Computed values

- Co7 Fe1 (space group Fm-3m), point defect Mo_{Fe}, 1 in 4: r2SCAN mean density of states in a window of roughly ±0.4 eV centred on EF 0.695 states/eV per atom, spin polarization near the Fermi level -53.13 %, net spin magnetisation per cell 57.18 μB, largest atomic spin magnetic moment 2.946 μB
- Ge3 Sn2 (space group Cm): OFR2 mean density of states in a window of roughly ±0.4 eV centred on EF 0.086 states/eV per atom
- Cu7Zn (space group Fm-3m), neutral Zn vacancy, 32-atom cell: vdW-DF mean density of states in a window of roughly ±0.4 eV centred on EF 0.293 states/eV per atom
- Ca1 O4 V2 (space group Cmcm), point defect Ti_{V}, 1 in 12: r2SCAN mean density of states in a window of roughly ±0.4 eV centred on EF 0.399 states/eV per atom, spin polarization near the Fermi level 86.90 %, net spin magnetisation per cell 22.64 μB, largest atomic spin magnetic moment 1.868 μB
- Ag3 Pd1 (space group P63/mmc), point defect Pd_{Ag}^0, 24-atom cell: HLE17 (remark: doubtful) mean density of states in a window of roughly ±0.4 eV centred on EF 0.258 states/eV per atom
- Ba2Ag4Sn3Ge (space group P-4m2), neutral Ge interstitial, 30-atom cell: BEEF-vdW mean density of states in a window of roughly ±0.4 eV centred on EF 0.446 states/eV per atom
- Co1 Hg1 Zr1 (space group P-62m): OFR2 mean density of states in a window of roughly ±0.4 eV centred on EF 0.952 states/eV per atom, spin polarization near the Fermi level -13.30 %
- Cs1 Fe2 Sb2 (space group I4/mmm): HSE06 (remark: doubtful: the cells may differ in a second way, such as a distortion that only some of them made, so their differences needn't come from the stated change) mean density of states in a window of roughly ±0.4 eV centred on EF 0.349 states/eV per atom, spin polarization near the Fermi level -20.29 %, largest atomic spin magnetic moment 2.902 μB